DFT results

We ran DFT (LDA) on tetragonal ZrPt8 (I4/mmm) and found that its DOS within ~0.2 eV of EF is 0.941 states/eV per atom.